ordered ZnSnAs$_{1.5}$P$_{0.5}$ (C2) | r²SCAN+rVV10 and r²SCAN | C$_{46}$ 0.0 GPa